Simulation summary

| Compound | Case | Functional | Remark | Result |
|---|---|---|---|---|
| Hf2Si2O5N2 (amorphous) | reaction Hf-O + NH3 → Hf-NH2 + H-O of one molecule with one Hf-O bond, at the transition state, at one 1.96 Å Hf–O bond picked for a low product, with the attacked Hf bonded to 6 O, and the leaving O to 2 Hf at 147° to the bond | r2SCAN+rVV10 | a learned potential made the glass; other bonds change too; the attacked bond doesn't fully break | imaginary frequency ν‡ with the rest of the glass network frozen 824 cm-1; internuclear distance r between the attacked hafnium and the leaving oxygen 2.04 angstrom; distance between the attacked Hf and the N of the molecule 2.50 angstrom; distance between the attacking molecule's nitrogen and the transferring hydrogen 1.36 angstrom; r(leaving O···transferred H) 1.18 angstrom |
| Zn2SiO4 (amorphous) | reaction Si-O + CH3OH → Si-OCH3 + H-O of one molecule with one Si-O bond, transition state (‡), representative 1.66 Å Si–O bond, Si with 4 O, departing O with 2 Si and 1 Zn at 120° and 121° to the bond | r2SCAN+rVV10 | a learned potential made the glass; other bonds change too; a higher saddle may lie on the way | imaginary frequency ν‡ with the rest of the glass network frozen 343 cm-1; internuclear distance r between the attacked silicon and the leaving oxygen 2.29 angstrom; distance between the attacked Si and the O of the molecule 1.80 angstrom; distance between the attacking molecule's oxygen and the transferring hydrogen 1.02 angstrom; r(leaving O···transferred H) 1.58 angstrom |